| Compound | Symmetry | Case | Method | Remark | Result |
|---|---|---|---|---|---|
| tetragonal Ag6SiSO8 | I4_1/amd | Nb-for-Ag substitution (5-fold site), 1 out of 12 | N12 | doubtful: it includes the strain energy of another functional's geometry | substitutional energy -1.8 eV |
| Sr2V2O7 | - | (110) surface slab, roughly 12 angstroms thick, using the ordered phase's crystallographic axes, outermost oxygen atoms replaced by sulfur | HSE06 hybrid DFT | - | calculated Eg 3.5 eV |
| zinc-blende BP | - | Cu-for-B substitution, 1 out of 27 | r²SCAN-L | doubtful: it includes the strain energy of another functional's geometry | substitutional energy 3.1 eV |
| β-MoGe2 | I4/mmm | Au substituting for Ge, 1 in 18 | r2SCAN meta-GGA | - | mean density of states in a window of roughly ±0.4 eV centred on EF 0.359 states/eV per atom |